formula & symmetry & system & method & result \\
\hline
Fe$_{3}$Co$_{4}$Si & I4/mmm, no. 139 & - & r2SCAN & intermediate principal plasma energy normalized to the largest 1; planar-surface α$_{s}$ 41 %; visible light transmittance of a film 200 nm thick 0.00 %; LSPR quality factor −ε′/ε″ (λ = 555 nm) 0.00; power reflection coefficient at 555 nm 52 %; 555 nm reflectivity contrast between light polarizations 3 points \\
Ga$_{2}$GeO$_{5}$ & P$\bar{1}$, no. 2 & temperature: 300 & r2SCAN & maximum directional lattice thermal conductivity at room temperature from the Boltzmann transport equation with r2SCAN 11.52 W/mK; direction-averaged phonon thermal conductivity of the isotopically pure crystal at room temperature from the Boltzmann transport equation with r2SCAN 9.79 W/mK; fractional four-phonon contribution to the inverse lifetime of heat-carrying phonons at room temperature from Boltzmann transport theory at the r2SCAN level 3.6 %; Λ at κ$_{cum}$/κ$_{L}$ = 0.5 (r2SCAN phonon BTE, 300 K) 95.0 nm; BTE-calculated LTC along the a axis at room temperature using r2SCAN 10.38 W/mK; lattice thermal conductivity along the b axis at room temperature (BTE, r2SCAN) 8.56 W/mK \\
KGaSb$_{4}$ & Pnma, no. 62 & temperature: 300, mass of: K, mass: 2.0 & Boltzmann equation in r2SCAN, with K's mass set to 2 & average lattice thermal conductivity at room temperature (BTE, r2SCAN) with the atomic mass of one element changed 2.89 W/mK; r2SCAN Boltzmann-transport lattice thermal conductivity κ$_{l}$ along the best-conducting direction at room temperature after mass substitution on one element 6.06 W/mK; lattice thermal conductivity along the least conductive direction at room temperature (BTE, r2SCAN, one element's atomic mass modified) 1.25 W/mK; r2SCAN-BTE phonon thermal conductivity anisotropy factor (highest/lowest direction) at room temperature after changing the atomic mass of one element 4.84; mean phonon thermal conductivity of the isotopically pure crystal at room temperature from the Boltzmann transport equation in r2SCAN, with the mass of one element altered 2.93 W/mK; mean relative phonon linewidth at room temperature (BTE, r2SCAN, one element's mass changed) 2.60 % \\
Y$_{6}$TeO$_{12}$ & R$\bar{3}$, no. 148 & - & r2SCAN & BTE-calculated LTC along the a axis at room temperature using r2SCAN 5.90 W/mK; lattice thermal conductivity along the b axis at room temperature (BTE, r2SCAN) 5.90 W/mK; c-axis lattice thermal conductivity at room temperature from the Boltzmann transport equation with r2SCAN 7.70 W/mK; Λ at κ$_{cum}$/κ$_{L}$ = 0.5 (r2SCAN phonon BTE, 300 K) 49.2 nm; direction-averaged phonon thermal conductivity of the isotopically pure crystal at room temperature from the Boltzmann transport equation with r2SCAN 6.51 W/mK; fractional four-phonon contribution to the inverse lifetime of heat-carrying phonons at room temperature from Boltzmann transport theory at the r2SCAN level 6.0 % \\